bare bixbyite In2O3(111), F atom (in FXe; bonded to Xe) of reacted XeF2 (split into FXe (on O) and F (on In)), coverage 0.56 per nm² / r2SCAN+rVV10 (remark: other products may be lower) / F-Xe bond distance 2.02 Å / Δz above the uppermost heavy atom of the adsorbate-free surface 4.2 Å
H-terminated Ge(100)-(2×1) (one H per dimer atom), F atom (bonded to Ge of the surface; 0.1 Å above the adsorbate-free surface's top heavy atom) of reacted ClF3 (split into ClF (on H) and 2 × F (on Ge)), 0.78 nm⁻² coverage / r2SCAN ΔSCF on r2SCAN+rVV10 geometries (remark: other products may be lower) / F 1s binding energy (referenced to the vacuum level of the adsorbate-free surface, calibrated to one measured line) 688.67 eV
dangling bond on a Si atom bonded to three N, with S added, near the interface of SiO<sub>2</sub> on Si<sub>3</sub>N<sub>4</sub>, within non-crystalline Si<sub>3</sub>N<sub>4</sub>, 6.8 Å from interface no. 1 / r²SCAN (remark: one site in one model; a metastable level in HSE06; a lower structure may be missing; the passivant also bonds to other atoms; the same calculation in HSE06 missed its lab check) / (-2/-3) charge transition level above the VBM of amorphous Si<sub>3</sub>N<sub>4</sub> 2.03 eV
Zn at the Σ7 (321)[-111] symmetric tilt grain boundary in fcc Rh, substituting for Rh, 3.7 solute atoms per nm² / LAK + Landauer transport (remark: the same calculation in r2SCAN missed its lab check on pure metals' clean boundaries; may not be converged) / excess specific resistance relative to the clean boundary -0.018 fΩ m² / Sharvin-corrected specific resistance 0.476 fΩ m² / average reflection probability R 52.6 % / areal Landauer conductance 1.103 ×10¹⁵ S/m²
SiO<sub>2</sub> on the polar planes of GaN, O atom (bonded to 2 Si at 1.60 to 1.62 Å with an angle of 153°; 3.3 Å from the defect's centre; 3.0 Å into the amorphous SiO2 from the interface at the Ga face (0001) of GaN) at a Ga dangling bond (backed by three N) with added F (charge 0; at the interface at the Ga face (0001) of GaN) in a stack / HSE06 ΔSCF (remark: atoms' shifts narrowly missed their lab check; one small model of the interface) / O 1s binding energy shift relative to the average inside the defect-free amorphous SiO<sub>2</sub> -0.39 eV
titanium (No. 194), chlorine interstitial migration, direction of maximum diffusivity, which lies in the (001) plane / r2SCAN + harmonic transition-state theory (remark: not checked against measurements) / log10 of the diffusion coefficient in m²/s at 100 °C -23.2 / log10 of the diffusion coefficient in m²/s at 400 °C -15.7 / log10 of the diffusion coefficient in m²/s at 800 °C -12.3 / activation energy for diffusion from the Arrhenius slope at 400 °C 1.25 eV / log₁₀[D₀/(m² s⁻¹)] at 400 °C -6.4
dysprosia (No. 206), Au<sub>i</sub> defect / HSE06 (remark: a lower state may be missing; the carriers may be the host's own; a further charge may be stable; this method missed its lab check) / lowest stable defect charge state -1 e
one H atom on free-standing graphene with a trivacancy / RPBE-D3(0) on r2SCAN+rVV10 geometries (remark: barely checked against measurements) / E(host) + E(free atom) − E(host + atom) at the lowest-energy site 4.89 eV / adsorption energy referenced to ½ H<sub>2</sub>, at the deepest site -2.61 eV / energy relative to an adatom on the pristine sheet, at its deepest site -4.06 eV